Computed values

Q: What does r²SCAN give for tetragonal Ta₇Mo (I4/mmm)?
A: The cell parameter a is 4.642 Å, the lattice constant c is 13.13 Å, the density ρ is 15.99 g/cc, the average distance from each atom to its closest neighbor is 2.827 Å and the min. internuclear distance is 2.821 Å.

Task: estimate the SCAN+rVV10 result for Bi substituting for Pb in AgPb2ClBr4 (C2/m) (1 in 6) (remark: doubtful: it includes the strain energy of another functional's geometry).
Answer: ΔE_sub 2.2 eV

Q: What does HSEsol give for a neutral Nb-on-Ta antisite defect (next to 6 P) in orthorhombic Ta₃Nb₃As₂P₄ (Imm2) (48-atom host supercell)?
A: The electronic density of states near the Fermi level (within about 0.4 eV) is 0.133 states/eV per atom.

Q: What does HSE06+D3 give for CaSn2O3 (Pnma)?
A: The calculated band gap is 2.2 eV.

Task: estimate the r²SCAN result for tetragonal NbNiSi₂(100) (P4/nmm) (8.9 Å thick) (remark: doubtful).
Answer: work function Φ 4.6 eV

Q: What does HSE06 give for a (0001)-oriented film of Mg₄IrCu₂ (~14 Å thick, indexed on the ordered crystal's axes, outermost Mg replaced by Al)?
A: The calculated band gap is 0.0 eV.

Task: estimate the GGA-PBEsol result for Zn substituting for B in BSi2P (I-42d) (1 in 10).
Answer: ΔE_sub 2.4 eV

Q: What does r²SCAN give for tetragonal Fe₃Al₅(110) (P4/mmm) (10.4 Å thick) (remark: doubtful)?
A: The surface energy per unit area is 1.7 J/m².